compound	case	theory	remark	highest Hirshfeld spin population on one methyl ligand	Hirshfeld spin population on the tert-butylamido ligand
gaseous SbMe2(NHtBu)⁻	doublet, anion of: (tert-butylamido)dimethylantimony	ωB97X-D3(BJ)	the ion is at best metastable	0.15	0.26